Simulation summary

With PBEsol, we obtain for CoNiAl2 (P21) a shortest distance between two atoms of 2.360 Å.